We ran PBEsol on Hg2STe in R3m and found that its electronic density of states near the Fermi level (within about 0.2 eV) is 0.085 states/eV per atom.
We ran r2SCAN on HfTiV2N4 in Pmm2 (+0.8% uniaxial strain along [001]) and found that its electronic density of states near the Fermi level (within about 0.2 eV) is 0.591 states/eV per atom, its ΔE vs. the undeformed cell is 0.794 meV per atom and its uniaxial stress (tension positive) is 3.259 GPa.
We ran MS0 on Nb2Ge in I4/mmm and found that its electronic density of states near the Fermi level (within about 0.2 eV) is 0.499 states/eV per atom and its Fermi-surface average of vF is 4.731 10⁵ m/s.
When cubic Nb3Sn ((001) plane strained biaxially by +2%) is calculated with LAK, the electronic density of states near the Fermi level (within about 0.2 eV) is 1.091 states/eV per atom.
We ran PBEsol on UIr2 in Fd-3m and found that its electronic density of states near the Fermi level (within about 0.2 eV) is 1.621 states/eV per atom, its spin polarization around the Fermi energy is 40.65 % and its largest on-site spin moment is 1.145 μB.
We ran r2SCAN on FePd2Se2 in Ibam (uniaxial strain ∥ [010]: -2.4%) and found that its electronic density of states near the Fermi level (within about 0.2 eV) is 0.571 states/eV per atom, its spin polarization around the Fermi energy is 2.54 % and its largest on-site spin moment is 2.790 μB.
We ran PBEsol on AlNi in C2/m ((001) plane strained biaxially by +1.5%) and found that its electronic density of states near the Fermi level (within about 0.2 eV) is 0.429 states/eV per atom, its ΔE vs. the undeformed cell is 5.230 meV per atom and its average in-plane normal stress (+ tensile, − compressive) is 4.429 GPa.
When ordered Nb0.5Ta0.5HfSi2 in Pmmm is calculated with PBEsol, the electronic density of states near the Fermi level (within about 0.2 eV) is 0.471 states/eV per atom.
We ran r2SCAN on cubic Laves phase YCo2 in Fd-3m (+1.6% biaxial strain in the (111) plane) and found that its electronic density of states near the Fermi level (within about 0.2 eV) is 0.811 states/eV per atom, its spin polarization around the Fermi energy is -66.90 % and its largest on-site spin moment is 1.511 μB.
When Hf2V2CN3 in Cmmm is calculated with PBEsol, the electronic density of states near the Fermi level (within about 0.2 eV) is 0.525 states/eV per atom.
When Be2Hf in P6/mmm is calculated with LDA, the electronic density of states near the Fermi level (within about 0.2 eV) is 0.547 states/eV per atom and the Fermi-surface average of vF is 4.755 10⁵ m/s.
When Co3Ge in Fm-3m is calculated with PBEsol, the electronic density of states near the Fermi level (within about 0.2 eV) is 1.347 states/eV per atom, the Fermi-surface average of vF is 1.976 10⁵ m/s, the spin polarization around the Fermi energy is -67.63 % and the largest on-site spin moment is 1.433 μB.
When TaMn2B4 in Immm is calculated with MS-B86bl, the electronic density of states near the Fermi level (within about 0.2 eV) is 0.291 states/eV per atom, the spin polarization around the Fermi energy is -29.57 % and the largest on-site spin moment is 2.153 μB.
When Ag2NiAu in P4/mmm (3 GPa) is calculated with PBEsol (remark: doubtful: the average over energy may be far from the value at the Fermi level itself, and can even change the other way), the electronic density of states near the Fermi level (within about 0.2 eV) is 0.612 states/eV per atom.
When Hf3Co2Cu3 in P-62m is calculated with r²SCAN+rVV10, the electronic density of states near the Fermi level (within about 0.2 eV) is 0.725 states/eV per atom.
We ran LDA on B2 NiTi in Pm-3m and found that its electronic density of states near the Fermi level (within about 0.2 eV) is 1.354 states/eV per atom and its Fermi-surface average of vF is 3.537 10⁵ m/s.
We ran LAK on Sc2GeS in P3m1 and found that its electronic density of states near the Fermi level (within about 0.2 eV) is 0.579 states/eV per atom.
When Ni5GaP in P4/mmm ((100) plane strained biaxially by -2%) is calculated with LDA, the electronic density of states near the Fermi level (within about 0.2 eV) is 0.173 states/eV per atom, the ΔE vs. the undeformed cell is 10.08 meV per atom and the average in-plane normal stress (+ tensile, − compressive) is -7.670 GPa.
We ran HISS on SrY3Mg4 in P4/mmm and found that its electronic density of states near the Fermi level (within about 0.2 eV) is 0.801 states/eV per atom.
When WCu8 in I4/mmm is calculated with vdW-DF3-opt1, the electronic density of states near the Fermi level (within about 0.2 eV) is 0.468 states/eV per atom.
We ran r2SCAN on Nb4CdGaC2 in P-6m2 and found that its electronic density of states near the Fermi level (within about 0.2 eV) is 0.384 states/eV per atom.
We ran PBEsol on La4AsPTe2 in Pmm2 (under biaxial strain of -3% in the (001) plane, other dimensions fixed) and found that its electronic density of states near the Fermi level (within about 0.2 eV) is 0.330 states/eV per atom, its ΔE vs. the undeformed cell is 28.68 meV per atom and its average in-plane normal stress (+ tensile, − compressive) is -5.488 GPa.
When FeB in P-6m2 is calculated with r2SCAN, the electronic density of states near the Fermi level (within about 0.2 eV) is 0.405 states/eV per atom and the Fermi-surface average of vF is 3.928 10⁵ m/s.
We ran r2SCAN on Mo3Rh4Ir in Cmm2 and found that its electronic density of states near the Fermi level (within about 0.2 eV) is 0.896 states/eV per atom.